## an O vacancy holding one H in amorphous InGaZnO4 of low density (5.53 g/cm³), Fermi level at the conduction band minimum, against ½O2 and ½H2
HSE06 (relaxed in HSE06) results
remark: a learned potential made the glass; not checked against measurements
standard deviation of the defect formation energy across sites (q = +1): 0.39 eV